Computed values

Task: estimate the r²SCAN with half a core hole result for an O atom (of a hydroxyl; neighbours Zn at 1.99 Å (which has 4 O), Zn at 2.00 Å (4 O), Zn at 2.08 Å (4 O); H at 0.977 Å; 0.98 Å from the defect) at interstitial H (charge +1; as a hydroxyl; nearest metals Zn at 2.5 Å, Zn at 2.5 Å, Zn at 2.5 Å, Zn at 2.6 Å and Zn at 2.7 Å) in non-crystalline In-Zn oxide of metal composition In:Zn = 1:5 (remark: such values missed their lab check; a learned potential made the glass).
Answer: O K-edge onset energy relative to that of the same atom in the defect-free cell 2.60 eV and centre-of-gravity shift of the O K-edge absorption spectrum with respect to the same atom in the defect-free cell 1.58 eV

Task: estimate the r²SCAN with half a core hole result for an O atom (neighbours Ga at 1.92 Å (which has 4 O), Zn at 2.16 Å (4 O), In at 2.16 Å (6 O), In at 2.23 Å (5 O); 1.53 Å from the defect) at an O vacancy (charge +2; the missing O was bonded to 1 In and 2 Ga; nearest metals Ga at 2.0 Å, In at 2.1 Å, In at 2.8 Å, Ga at 3.0 Å and Ga at 3.1 Å) in amorphous InGaZnO4 (cooled at 270 K/ps) (remark: such values missed their lab check; a learned potential made the glass).
Answer: O K-edge onset energy relative to that of the same atom in the defect-free cell 0.14 eV and centre-of-gravity shift of the O K-edge absorption spectrum with respect to the same atom in the defect-free cell -0.45 eV

Q: What does LAK with a full core hole on r²SCAN geometries give for an O atom (neighbours In at 2.04 Å (which has 5 O), In at 2.06 Å (6 O), In at 2.10 Å (5 O); 2.69 Å from the defect) at an O vacancy (charge 0; the missing O was bonded to 3 In and 1 Ga; nearest metals In at 1.7 Å, Ga at 1.8 Å, In at 2.2 Å, In at 2.6 Å and Ga at 3.0 Å) in non-crystalline In-Ga oxide of metal composition In:Ga = 1:1 (remark: such values missed their lab check; a learned potential made the glass)?
A: The O K-edge onset energy relative to that of the same atom in the defect-free cell is -0.26 eV and the centre-of-gravity shift of the O K-edge absorption spectrum with respect to the same atom in the defect-free cell is 0.22 eV.

Task: estimate the LAK with a full core hole on r²SCAN geometries result for an O atom (neighbours In at 2.00 Å (which has 6 O), In at 2.10 Å (6 O), In at 2.10 Å (5 O); 3.4 Å from the defect) at an O vacancy (charge 0; the missing O was bonded to 2 In and 2 Zn; nearest metals Zn at 1.6 Å, In at 1.7 Å, In at 2.4 Å, Zn at 2.4 Å and Zn at 3.7 Å) in In-Ga-Zn oxide (amorphous, 2:1:3 metal atomic ratio) (remark: such values missed their lab check; a learned potential made the glass).
Answer: O K-edge onset energy relative to that of the same atom in the defect-free cell -0.35 eV and centre-of-gravity shift of the O K-edge absorption spectrum with respect to the same atom in the defect-free cell -0.01 eV

Q: What does r²SCAN with half a core hole give for an O atom (neighbours In at 2.09 Å (which has 5 O), In at 2.15 Å (6 O), In at 2.18 Å (5 O), In at 2.31 Å (6 O); 2.48 Å from the defect) at an O vacancy (charge +2; the missing O was bonded to 4 In; nearest metals In at 2.1 Å, In at 2.3 Å, In at 2.5 Å, In at 2.6 Å and In at 3.3 Å) in non-crystalline In-Zn oxide of metal composition In:Zn = 2:1 (remark: such values missed their lab check; a learned potential made the glass)?
A: The O K-edge onset energy relative to that of the same atom in the defect-free cell is -0.36 eV and the centre-of-gravity shift of the O K-edge absorption spectrum with respect to the same atom in the defect-free cell is -0.21 eV.

Task: estimate the r²SCAN with half a core hole result for the O atom (of those within 4 Å) whose 1s level changes most at an O vacancy (charge 0) in In-Ga-Zn oxide (amorphous, 1:2:1 metal atomic ratio) (remark: such values missed their lab check; a learned potential made the glass; some sites include a lasting rearrangement of the glass).
Answer: mean change in the oxygen K-edge X-ray absorption onset energy of the same atom on introducing the defect (4 sites coordinated to 1 In and 2 Ga) -0.35 eV, mean O K-edge threshold shift with respect to the defect-free structure at the same site, 9 sites bonded to 1 In, 1 Ga and 1 Zn -0.28 eV, mean O K-edge threshold shift with respect to the defect-free structure at the same site, 3 sites bonded to 1 In, 1 Ga and 2 Zn -0.42 eV, mean O K-edge XAS centroid shift over 32 sites, relative to the same atom in the defect-free structure -0.07 eV, minimum signed shift among 32 sites of the O K-edge NEXAFS centroid from that of the same atom in the defect-free cell -0.53 eV and maximum signed shift among 32 sites of the O K-edge NEXAFS centroid from that of the same atom in the defect-free cell 0.74 eV

Q: What does r²SCAN with half a core hole give for an O atom (neighbours Ga at 1.88 Å (which has 4 O), Zn at 1.99 Å (4 O), Zn at 2.08 Å (5 O), Zn at 2.20 Å (4 O); 2.79 Å from the defect) at an O vacancy (charge 0; the missing O was bonded to 2 In and 2 Zn; nearest metals Zn at 1.4 Å, In at 1.8 Å, Zn at 2.3 Å, In at 3.1 Å and Zn at 3.2 Å) in In-Ga-Zn oxide (amorphous, 1:3:2 metal atomic ratio) (remark: such values missed their lab check; a learned potential made the glass)?
A: The O K-edge onset energy relative to that of the same atom in the defect-free cell is 0.12 eV and the centre-of-gravity shift of the O K-edge absorption spectrum with respect to the same atom in the defect-free cell is 0.07 eV.

Task: estimate the r²SCAN with a full core hole result for a hydroxyl's O at interstitial H (charge +1) in non-crystalline In-Ga oxide of metal composition In:Ga = 3:1 (remark: such values missed their lab check; a learned potential made the glass; some sites aren't minima in HSE06; some sites include a lasting rearrangement of the glass).
Answer: mean change in the oxygen K-edge X-ray absorption onset energy of the same atom on introducing the defect (9 sites coordinated to 2 In and 1 Ga) 1.94 eV, averaged shift in the absorption threshold energy of the O K edge relative to the same atom without the defect, 17 sites bonded to 3 In 1.91 eV, mean change in the oxygen K-edge X-ray absorption onset energy of the same atom on introducing the defect (3 sites coordinated to 1 In and 1 Ga) 1.97 eV, mean O K-edge XAS centroid shift over 33 sites, relative to the same atom in the defect-free structure 0.97 eV, minimum signed shift among 33 sites of the O K-edge NEXAFS centroid from that of the same atom in the defect-free cell 0.67 eV and maximum signed shift among 33 sites of the O K-edge NEXAFS centroid from that of the same atom in the defect-free cell 1.50 eV

Q: What does r²SCAN with half a core hole give for an O atom (neighbours Ga at 1.85 Å (which has 4 O), Ga at 1.87 Å (4 O), Ga at 1.91 Å (5 O); 2.41 Å from the defect) at an O vacancy (charge +2; the missing O was bonded to 1 In and 3 Ga; nearest metals Ga at 2.1 Å, Ga at 2.2 Å, Ga at 2.3 Å, In at 2.5 Å and Ga at 3.1 Å) in amorphous In-Ga-Zn oxide (In:Ga:Zn = 1:4:1) (remark: such values missed their lab check; a learned potential made the glass; includes a lasting rearrangement of the glass)?
A: The O K-edge onset energy relative to that of the same atom in the defect-free cell is 0.20 eV and the centre-of-gravity shift of the O K-edge absorption spectrum with respect to the same atom in the defect-free cell is -0.08 eV.

Q: What does LAK with a full core hole on r²SCAN geometries give for an O atom (of a hydroxyl; neighbours Ga at 1.97 Å (which has 4 O), Zn at 1.98 Å (4 O); H at 0.979 Å; 0.98 Å from the defect) at interstitial H (charge +1; as a hydroxyl; nearest metals Zn at 2.3 Å, Ga at 2.4 Å, Ga at 2.8 Å, Zn at 3.0 Å and Zn at 3.1 Å) in amorphous Ga-Zn oxide (Ga:Zn = 1:2) (remark: such values missed their lab check; a learned potential made the glass; includes a lasting rearrangement of the glass)?
A: The O K-edge onset energy relative to that of the same atom in the defect-free cell is 2.07 eV and the centre-of-gravity shift of the O K-edge absorption spectrum with respect to the same atom in the defect-free cell is 0.61 eV.